Computed values

Formula & System & Functional & Remark & Result \\
\hline
amorphous InGaZnO4 generated with a cooling rate of 270 K/ps & O atom (bonded to 1 Ga and 2 Zn; 2.73 Å from the defect) at an O vacancy (charge +2; the missing O was bonded to 2 Ga and 1 Zn; nearest metals Ga at 2.1 Å, Ga at 2.7 Å, Zn at 2.7 Å, Ga at 3.4 Å and Zn at 3.9 Å) & r²SCAN & not checked against measurements; a learned potential made the glass; without the cell's charged background, about 0.2 eV higher per unit of positive charge; with the core hole its sign may differ & initial-state O 1s binding-energy shift (relative to its element's mean in the defect-free film) 0.24 eV; initial-state O 1s binding-energy shift (relative to the same atom without the defect) 0.37 eV \\
amorphous phase of In-Ga-Zn-O with 1:3:2 cation stoichiometry & In atom (with a share of the trapped electrons; neighbours O at 2.08, 2.16, 2.24 and 2.35 Å; nearest metal Ga at 2.70 Å; 2.13 Å from the defect) at an O vacancy holding one H (charge -1; as H on metal; the missing O was bonded to 3 Ga; nearest metals Ga at 1.4 Å, In at 2.1 Å, Zn at 2.4 Å, Ga at 3.3 Å and Ga at 3.4 Å) & r2SCAN ΔSCF & not checked against measurements; a learned potential made the glass; metals trap two of the electrons, and in HSE06 such forms are almost never as stable as charge +1; without the cell's charged background, about 0.2 eV higher per unit of positive charge & core-level In 3d binding-energy shift (relative to its element's mean in the defect-free film) -0.23 eV \\